Computed values

tetragonal La2PtZn3Al4 (space group P-4m2, tetragonal) was studied in r2SCAN, where its number of 3d electrons per zinc atom in filled states equals 9.9, its band center ε_3d − EF of occupied Zn states equals -7.55 eV, its number of 3p electrons per aluminum atom in filled states equals 2.6 and its band center ε_3p − EF of occupied Al states equals -2.80 eV.

Within r2SCAN, Y5Rh4Zn (space group P4/mmm) is found to have a small-sphere absorption in water over the 400–700 nm range of 24 μm²/μm³ and a small-sphere absorption in water over the 700–1350 nm range of 5.9 μm²/μm³.

Within r²SCAN+rVV10, monoclinic C2H7N (space group P21/c, monoclinic) (remark: elastically unstable) is found to have an elastic constant C11 of 19.7 GPa, an elastic constant C12 of 4.5 GPa, an elastic constant C13 of 6.4 GPa, an elastic constant C22 of 23.1 GPa, an elastic constant C23 of 6.0 GPa and an elastic constant C33 of 18.4 GPa.

orthorhombic Ta3RuB7 (space group Cmcm, orthorhombic) was studied in r2SCAN, where its plasma energy equals 4.05 eV, its rms electron group velocity at EF equals 5.32 ×10⁵ m/s, its interconnect figure of merit ρλ equals 17.1 ×10⁻¹⁶ Ω m², its min. plasma freq. equals 3.72 eV, its max. plasma freq. equals 4.41 eV and its best-axis ρλ equals 14.6 ×10⁻¹⁶ Ω m².

triclinic C6H2ClLi2N9 (space group P1, triclinic) was studied in HSE06, where its calculated band gap Eg equals 3.8 eV.

monoclinic Y6GeSi2Se3 (space group C2/m, monoclinic) was studied in r2SCAN, where its number of 4d electrons per yttrium atom in filled states equals 2.0, its band center ε_4d − EF of occupied Y states equals -2.54 eV, its number of 4s electrons per germanium atom in filled states equals 1.4, its band center ε_4s − EF of occupied Ge states equals -7.84 eV, its number of 4p electrons per germanium atom in filled states equals 3.3 and its band center ε_4p − EF of occupied Ge states equals -1.34 eV.

Within HSE06, monoclinic K2CeErSe4 (space group P2/m, monoclinic) (remark: 4f levels left out) is found to have a calculated minimum direct energy gap of 2.81 eV.

Within r2SCAN, orthorhombic Mn3Ir4Al (space group Pmmm, orthorhombic) is found to have a relative change in magnetic moment per unit volumetric strain, (dM/M)/(dV/V) of 0.37 and a bulk modulus of 234 GPa.

Within r²SCAN+rVV10, CsRe3S4Br2 (space group P21/c) is found to have a m* of holes at 4° from the a-axis of 2.1 m₀ and a hole effective mass mh* at 4° from the (001) normal of 22 m₀.

Within r2SCAN, tetragonal YMgSn2 (space group P4/mmm, tetragonal) is found to have a density of states at the Fermi level of 0.48 per eV per atom.

orthorhombic Y2CoGe (space group Amm2, orthorhombic) was studied in r2SCAN, where its mean atoms-in-molecules (AIM) charge on Y equals 1.55 e, its mean atoms-in-molecules (AIM) charge on Co equals -1.33 e and its mean atoms-in-molecules (AIM) charge on Ge equals -1.76 e.

Within r2SCAN, orthorhombic Sc2Se (space group Pnma, orthorhombic) is found to have a calculated density of 4.56 g/cm^3.

Within r²SCAN+rVV10, monoclinic Pb2In3PaTe6 (space group C2/m, monoclinic) is found to have a Vzz(Pb) of -4.22 ×10²¹ V/m² and a ηQ(Pb) of 0.56.

Within r²SCAN+rVV10 shifted to the HSE06 gap, monoclinic C8H6Br2O4 (space group P21/c, monoclinic) is found to have a refractive index in the long-wavelength limit of 1.94, an ε_inf of 3.75, a refractive index at 589 nm of 2.14, a static electronic birefringence of 0.205, a 589 nm birefringence of 0.409 and an E_onset (direct absorption, α = 1/μm) of 2.28 eV.

Within r²SCAN+U+rVV10, CuCdCl4 (space group C2/c) is found to have an average volume of copper atoms by Bader partitioning of 11.0 Å3, an average volume of cadmium atoms by Bader partitioning of 15.7 Å3 and an average volume of chlorine atoms by Bader partitioning of 27.4 Å3.

TlAgHfSeS2 (space group P21/m) was studied in r2SCAN, where its number of 6s electrons per thallium atom in filled states equals 1.9, its centroid of the occupied Tl 6s PDOS (E_VBM = 0) equals -5.04 eV, its number of 6p electrons per thallium atom in filled states equals 0.9, its number of 4d electrons per silver atom in filled states equals 9.8, its centroid of the occupied Ag 4d PDOS (E_VBM = 0) equals -4.43 eV and its number of 5d electrons per hafnium atom in filled states equals 2.6.